Calculated properties

crystal  space group  case  theory  result
FeAlO3  R-3c  -  PET-OMat-S (machine-learned potential)  bulk elastic modulus 152 GPa
IrNa2Br6  Fm-3m  -  PET-OMat-S (machine-learned potential)  lowest optical phonon frequency at Γ (imaginary shown as negative) -67.03 cm^-1
Nb2Ta2C5  Cm  (001)-plane biaxial strain: +2.4%  r²SCAN  unit-cell edge length a 10.22 Å; b lattice parameter 4.486 Å; c-axis length 7.076 Å; calculated density 8.950 g/cc; average distance from each atom to its closest neighbor 2.153 Å; minimum first-shell distance around C 2.131 Å
Cu4CoNb  F-43m  (001)-plane biaxial strain: -1.5%  GGA-PBEsol  atomic volume 12 Å³/atom